DFT results

According to DFT-PBE, aluminium nitride (AlN) (space group P6$_{3}$/mmc, hexagonal) (started as NiAs type) has a total energy per atom referenced to the wurtzite (B4) structure of 321.2 meV/atom.

At the DFT (r2SCAN) level, zinc-blende boron nitride (remark: doubtful: it includes the strain energy of another functional's geometry) shows a total energy per atom referenced to the wurtzite (B4) structure of -19.13 meV/atom.

According to DFT-PBEsol, B1 cadmium(II) sulfide (remark: doubtful: it includes the strain energy of another functional's geometry) has a total energy per atom referenced to the wurtzite (B4) structure of 84.63 meV/atom.

At the DFT (LDA) level, zinc monoxide (ZnO) (space group P6$_{3}$/mmc, hexagonal) shows a total energy per atom referenced to the wurtzite (B4) structure of 296.7 meV/atom.